r2SCAN run on polar orthorhombic (Pca21) Hf0.5Zr0.5O2 with Mg on 6.25% of the cation sites and compensating vacancies on 3.12% of the O sites, (111) film at -2% biaxial strain, one quasi-random Hf15Zr15Mg2O62 cell, single domain, axis 1 the long one and 3 along the polarization as counted from fluorite (remark: not checked against measurements) finished: piezoelectric constant d33,f of a clamped film (along its normal) = -3.99 pm/V
LDA run on polar orthorhombic (Pca21) ZrO2 with Al on 12.5% of the cation sites and compensating vacancies on 3.12% of the O sites, with the dopants clustered on neighbouring sites, stress-free, Zr28Al4O62 cell, single domain, axis 1 the long one and 3 along the polarization as counted from fluorite (remark: not checked against measurements) finished: piezoelectric constant d33,f of a clamped film (along c) = -7.31 pm/V
r2SCAN run on wurtzite GaN co-doped with Mg (8.33% of cation sites) and Si (8.33% of cation sites), (0001) film at +2% biaxial strain, one quasi-random Ga40Mg4Si4N48 cell, single domain (remark: the same calculation in r2SCAN+rVV10 missed its lab check) finished: piezoelectric constant d33,f of a clamped film (along its normal) = 3.01 pm/V
LDA run on wurtzite-type Zn0.67Mg0.33O containing Sc at 8.33% of cation sites and charge-balancing cation vacancies at 4.17% of cation sites, stress-free, one quasi-random Zn26Mg16Sc4O48 cell, single domain (remark: the same calculation in r2SCAN+rVV10 missed its lab check; functionals disagree widely) finished: piezoelectric constant d33,f of a clamped film (along c) = 21.68 pm/V